β-MoGe<sub>2</sub> was studied in PET-MAD-S 1.6 (machine-learned potential) (remark: without LO-TO splitting), where its highest phonon wavenumber at q = 0 (without LO–TO splitting) equals 252 cm-1.